Simulation summary

crystal & space group & case & theory & remark & result \\
\hline
MgPd7As2Te2 & I4/mmm & Cl substituting for Te, 1 in 4 & GGA-PBEsol & - & DOS within ~0.4 eV of E$_F$ 0.436 states/eV per atom \\
(100)-oriented intermetallic Pd$_3$Cu$_7$ surface & C2/m & 12.9 Å film & HSE & doubtful: it includes the strain energy of another functional's geometry & surface energy 1.5 J/m^2 \\
MgCdGe2P4 & I-4 & Zn substituting for Cd, 1 in 5 & r2SCAN+rVV10 & - & ΔE$_{sub}$ -0.3 eV \\
CuNiAl4Ru4 & P4/m & - & GGA-PBEsol & - & theoretical bandgap energy 0.0 eV \\
ScAg$_3$As$_2$O$_7$N & P1 & middle pair & r2SCAN+rVV10 & doubtful: it includes the strain energy of another functional's geometry & pair binding energy (negative = bound) -0.443 eV \\
Sc$_2$Rh$_4$Zn$_2$B (scandium rhodium zinc boride) & I4/mmm & - & MACE-MPA-0 (machine-learned potential) & - & enthalpy of formation -0.7 eV per atom \\
PrAlH$_6$ (praseodymium aluminum hydride) & R-3m & (11-20)-oriented surface, 6.3 Å film & GGA-PBEsol & - & largest on-site spin moment 1.842 μ_B \\
Sr2CuO2ClI & I4mm & - & GGA-PBEsol & - & DOS within ~0.4 eV of E$_F$ 0.152 states/eV per atom \\
CaMgSb$_2$ (calcium magnesium antimonide) & - & slab cut parallel to the (100) plane, about 9 Å thick ({100} on the underlying tetragonal axes), with Zn for the outermost Mg & GGA-PBEsol & - & ⟨d$_{NN}$⟩ 2.877 Å; distance between the outermost atomic planes 7.367 Å; first-neighbor distance from a substitutional site to the film's host atoms 2.605 Å \\
(11-20)-oriented BaLaNO surface & R3m & 11.3 Å film & GGA-PBEsol & - & theoretical bandgap energy 0.9 eV \\
Ca3Pt2Au & Cmmm & (100) surface, 4.9 Å film & r²SCAN & - & ⟨d$_{NN}$⟩ 2.895 Å; film thickness measured between the outermost atomic centers 2.874 Å; minimum nearest-neighbour distance 2.846 Å \\
HfTiCu2Ge4 & P4mm & neutral Hf vacancy, 32-atom cell, from the pure elements & optPBE-vdW & doubtful: it includes the strain energy of another functional's geometry & formation energy 2.9 eV \\
(10-10)-oriented intermetallic La$_2$RuCo$_3$ surface & P6$_3$/mmc & 13.3 Å film & r²SCAN & - & DOS within ~0.2 eV of E$_F$ 0.804 states/eV per atom; spin polarization around the Fermi energy -25.02 %; largest on-site spin moment 1.839 μ_B \\
intermetallic YPtAu$_2$ & I4/mmm & - & GGA-PBEsol & - & volume per atom 18 Å3/atom \\
Cr3Si-type Mo$_3$Al & - & Nb$_\text{Al}$ defect, 1 in 8 & HSE & doubtful: it includes the strain energy of another functional's geometry & ΔE$_{sub}$ 1.7 eV \\
Cu$_3$TaSSe$_3$ & R3m & - & BEEF-vdW & - & CBM effective mass 1.18 m0 \\